YbB$_2$C$_2$ (space group P4/mbm) by DFT (r2SCAN) → modulus of elasticity in shear 116 GPa, E-modulus 282 GPa
Ni2HfGa (space group Fm-3m) by DFT (r2SCAN) → modulus of elasticity in shear 39 GPa, E-modulus 108 GPa
Cu$_2$BiNaO$_4$ (space group P4/mmm) by r2SCAN+rVV10 → modulus of elasticity in shear 54 GPa, E-modulus 139 GPa
Ni2ErB2 (space group C2/c), spin polarisation off by DFT (PBE) → modulus of elasticity in shear 68 GPa, E-modulus 180 GPa
La2NiAu (space group Amm2) by DFT (r2SCAN) → modulus of elasticity in shear 11 GPa, E-modulus 31 GPa
BeTi$_3$C (space group Pm-3m) by DFT (r2SCAN) → modulus of elasticity in shear 120 GPa, E-modulus 288 GPa
BeNi$_6$Si$_2$ (space group P-62m), nonmagnetic calculation by DFT (r2SCAN) → modulus of elasticity in shear 83 GPa, E-modulus 221 GPa
PdMg$_2$La (space group Cmcm) by DFT (PBE) → modulus of elasticity in shear 24.5 GPa, E-modulus 64 GPa